Crystal, Case, Theory, Remark, Result
gaseous tetraethyltin (SnEt4), "C atom (bonded to 2 H, C and Sn; one of 4 alike), one molecule in free space", PBEsol ΔSCF on r²SCAN+rVV10 geometries, -, C 1s photoelectron peak position on a vacuum-referenced binding-energy scale calibrated with one experimental line 289.58 eV; C 1s binding energy shift relative to C bonded to 4 H in gas-phase CH4 -1.26 eV
amorphous SiO2 surface at a coverage of 4.1 OH per nm², "C atom (in a molecule with no bond to the surface; bonded to 3 H and C; one of 4 alike) of intact adsorbed SiH2(NEt2)2, 0.69 nm⁻² coverage", HSE06 ΔSCF on r²SCAN+rVV10 geometries, "its lab check passed, but had no case like this; one small patch, and a learned potential made the glass; the surface is metastable, as it has a lower form", "C 1s binding energy (referenced to the vacuum level of the adsorbate-free surface, calibrated to one measured line) 290.11 eV"
amorphous Si3N4 with 4.3 NH2 and 4.3 NH per nm², "C atom (bonded to 3 H and C; one of 3 alike) of intact adsorbed AlEt3, coverage 0.86 per nm²", HSE06 ΔSCF on r²SCAN+rVV10 geometries, "its lab check passed, but had no case like this; one small patch, and a learned potential made the glass; the surface is metastable, as it has a lower form", "C 1s binding energy (referenced to the vacuum level of the adsorbate-free surface, calibrated to one measured line) 288.15 eV"
"InGaZnO4 (amorphous, bare surface)", "C atom (in C2H5S; bonded to 3 H and C) of reacted EtSH (split into C2H5S (on Zn) and H (on O)), 0.86 nm⁻² coverage", PBEsol ΔSCF on r²SCAN+rVV10 geometries, "its lab check passed, but had no case like this; one small patch, and a learned potential made the glass; other products may be lower", "C 1s binding energy (referenced to the vacuum level of the adsorbate-free surface, calibrated to one measured line) 290.66 eV"
adsorbate-free Ru (0001) facet, "C atom (in C2H5; bonded to 3 H and C) of the adsorbed product of the step ZnEt2 → ZnEt* + Et*, 0.99 nm⁻² coverage", RPBE ΔSCF on r²SCAN+rVV10 geometries, "its lab check passed, but had no case like this; the product may have lower forms", "C 1s binding energy (referenced to the Fermi level, calibrated to one measured line) 284.47 eV"
O(2×1)/Mo(110) with threefold-hollow adsorption at θ_O = 0.5, "C atom (bonded to 2 H, C and Zn, and to Mo of the surface) of intact adsorbed ZnEt2, 0.89 nm⁻² coverage", PBEsol ΔSCF on r²SCAN+rVV10 geometries, "its lab check passed, but had no case like this; at best metastable, as a reacted form is lower", "C 1s binding energy (referenced to the Fermi level, calibrated to one measured line) 283.47 eV"
clean bixbyite In2O3(111) surface, "C atom (in C5H7O2; bonded to 3 H and C; one of 2 alike) of reacted acetylacetone (enol) (split into C5H7O2 (on In) and H (on O)), 0.56 nm⁻² coverage", PBEsol ΔSCF on r²SCAN+rVV10 geometries, other products may be lower, "C 1s binding energy (referenced to the vacuum level of the adsorbate-free surface, calibrated to one measured line) 290.18 eV"
bare TiN(100), "C atom (bonded to 3 H and Al) of intact adsorbed AlMe2Cl, coverage 0.86 per nm²", PBEsol ΔSCF on r²SCAN+rVV10 geometries, "its lab check passed, but had no case like this", "C 1s binding energy (referenced to the Fermi level, calibrated to one measured line) 284.37 eV"
bare monoclinic-phase HfO2 (001) substrate, "C atom (bonded to H and 2 C; one of 3 alike) of intact adsorbed pyridine, 0.95 nm⁻² coverage", r²SCAN ΔSCF on r²SCAN+rVV10 geometries, "its lab check passed, but had no case like this; the surface is metastable, as it has a lower form; a bond of the surface opens", "C 1s binding energy (referenced to the vacuum level of the adsorbate-free surface, calibrated to one measured line) 291.14 eV"
hydroxylated α-Al2O3(0001) termination with 15.3 μ-OH/nm², "C atom (in C4H10Al; bonded to 3 H and C; one of 2 alike) of the adsorbed product of the step O-H* + AlEt3 → O-AlEt2* + C2H6, 0.73 nm⁻² coverage", r²SCAN ΔSCF on r²SCAN+rVV10 geometries, "its lab check passed, but had no case like this; the product may have lower forms", "C 1s binding energy (referenced to the vacuum level of the adsorbate-free surface, calibrated to one measured line) 288.77 eV"
clean (001)-oriented C54 TiSi2 surface, "C atom (bonded to 2 C and N) of intact adsorbed aniline, 0.64 nm⁻² coverage", r²SCAN ΔSCF on r²SCAN+rVV10 geometries, "its lab check passed, but had no case like this; the thin slab distorts; the surface is metastable, as it has a lower form; a bond of the surface opens", "C 1s binding energy (referenced to the Fermi level, calibrated to one measured line) 285.99 eV"
bare Ir(111), "C atom (bonded to 3 F and C) of intact adsorbed CF3COOH, coverage 0.98 per nm²", r²SCAN ΔSCF on r²SCAN+rVV10 geometries, "its lab check passed, but had no case like this", "C 1s binding energy (referenced to the Fermi level, calibrated to one measured line) 290.94 eV"
adsorbate-free W (110) facet, "C atom (bonded to H, 2 C and Ru; one of 3 alike) of intact adsorbed (2,4-dimethylpentadienyl)(ethylcyclopentadienyl)ruthenium, 0.88 nm⁻² coverage", PBEsol ΔSCF on r²SCAN+rVV10 geometries, "its lab check passed, but had no case like this; partly dissociated, with a bond stretched by over 18%", "C 1s binding energy (referenced to the Fermi level, calibrated to one measured line) 284.75 eV"
bare Rh(111), "C atom (bonded to 2 H and 2 C) of intact adsorbed EtCOOH, coverage 1.01 per nm²", PBEsol ΔSCF on r²SCAN+rVV10 geometries, "its lab check passed, but had no case like this; the hole is probably overscreened in this small cell; a charge-transfer final state, so the main line may lie higher", "C 1s binding energy (referenced to the Fermi level, calibrated to one measured line) 285.70 eV"
pristine CoSi2(111) terminated by a complete Si–Co–Si triple layer, "C atom (bonded to 2 H, N and C; one of 2 alike) of intact adsorbed HNEt2, 0.91 nm⁻² coverage", RPBE ΔSCF on r²SCAN+rVV10 geometries, "its lab check passed, but had no case like this", "C 1s binding energy (referenced to the Fermi level, calibrated to one measured line) 285.96 eV"
monoclinic ZrO2(-111) hydroxylated to 4.5 bridged OH groups/nm², "C atom (in C6H18N3O3Zr; bonded to 2 H, N and O) of the adsorbed product of the step O-Zr(NMe2)3* + O3 → O-Zr(NMe2)2(NMeCH2-OOOH)* (earlier: Zr(NMe2)4 binds at O-H and loses NMe2 as HNMe2), 0.75 nm⁻² coverage", r²SCAN ΔSCF on r²SCAN+rVV10 geometries, "its lab check passed, but had no case like this; the product may have lower forms", "C 1s binding energy (referenced to the vacuum level of the adsorbate-free surface, calibrated to one measured line) 291.78 eV"
gaseous tris(acetylacetonato)indium (In(acac)3), "C atom (bonded to O and 2 C; one of 6 alike), isolated molecule", PBEsol ΔSCF on r²SCAN+rVV10 geometries, "its lab check passed, but lacked some of these elements", C 1s photoelectron peak position on a vacuum-referenced binding-energy scale calibrated with one experimental line 292.20 eV; C 1s binding energy shift relative to C bonded to 4 H in gas-phase CH4 1.36 eV
"bare, unpassivated (110) RuAl", "C atom (bonded to 3 H and Si; one of 2 alike) of intact adsorbed SiMe2Cl2, 1.00 nm⁻² coverage", RPBE ΔSCF on r²SCAN+rVV10 geometries, "its lab check passed, but had no case like this; at best metastable, as a reacted form is lower; the hole is probably overscreened in this small cell", "C 1s binding energy (referenced to the Fermi level, calibrated to one measured line) 285.02 eV"
gaseous trimethoxy(phenyl)silane (SiPh(OMe)3), "C atom (bonded to 3 H and O; one of 3 alike), isolated molecule", RPBE ΔSCF on r²SCAN+rVV10 geometries, -, C 1s photoelectron peak position on a vacuum-referenced binding-energy scale calibrated with one experimental line 292.01 eV; C 1s binding energy shift relative to C bonded to 4 H in gas-phase CH4 1.16 eV
gaseous bis(acetylacetonato)palladium (Pd(acac)2), "C atom (bonded to 3 H and C; one of 4 alike), one molecule in free space", HSE06 ΔSCF on r²SCAN+rVV10 geometries, "its lab check passed, but lacked some of these elements", C 1s photoelectron peak position on a vacuum-referenced binding-energy scale calibrated with one experimental line 290.61 eV; C 1s binding energy shift relative to C bonded to 4 H in gas-phase CH4 -0.23 eV
bare Al(111), "C atom (bonded to 2 C and O) of intact adsorbed acetylacetone (enol), coverage 0.91 per nm²", RPBE ΔSCF on r²SCAN+rVV10 geometries, "its lab check passed, but had no case like this", "C 1s binding energy (referenced to the Fermi level, calibrated to one measured line) 285.60 eV"
adsorbate-free Cu (100) facet, "C atom (bonded to 3 H and C) of intact adsorbed EtOH, 0.99 nm⁻² coverage", RPBE ΔSCF on r²SCAN+rVV10 geometries, the hole is probably overscreened in this small cell, "C 1s binding energy (referenced to the Fermi level, calibrated to one measured line) 285.07 eV"